DFT results

hybrid DFT (HSE06) gives Sn substituting for C in boron carbide (B4C) in Cm (at the 2a Wyckoff position with 6 B nearest neighbours, average distance 1.74 Å) (remark: a charge may not be stable) a highest thermodynamically stable charge state of 1 e and a lowest stable charge state of -2 e.
ωB97M-V/SMD//B3LYP-D4 gives the reaction in water of the H2PO4⁻ anion with the silicon nitride model compound SiF3-N(SiH3)2 to break the Si–N bond (with 3 extra explicit water molecules and 1 M etchant, via an associative route other than the lowest route identified) (remark: this method missed its lab check; ωB97M-V's Si-N barriers are far below those from measured etch rates) an effective activation Gibbs energy at 25 °C (maximum rise above the lowest preceding minimum, reactants included) of 50.5 kJ mol⁻¹.
PBE0-D3(BJ) predicts that gaseous SiI3OCH(CH2N(CH3)2)(CH3) has a d_min(C-H) of 1.090 Å, a max. C-H bond length of 1.10 Å, a C-C distance of 1.51 Å, a R(C-O) of 1.43 Å, a R(C-N) of 1.45 Å and a R(Si-O) of 1.61 Å.
r2SCAN + Boltzmann transport with a constant relaxation time predicts that YZn5 in P6/mmm (r2SCAN-optimized geometry) (remark: this method missed its lab check on Hall coefficients for a constant mean free path) has an initial slope dρ_H/dB of the ordinary Hall resistivity for B ∥ a at 295 K (negative if electron-like) of 2.21 ×10⁻¹⁰ m³/C, a low-field ordinary RH (295 K, H ∥ c) of 3.52 ×10⁻¹⁰ m³/C and an ordinary Hall effect (OHE) coefficient averaged over orientations at 295 K (weak field, negative for electrons) of 2.65 ×10⁻¹⁰ m³/C.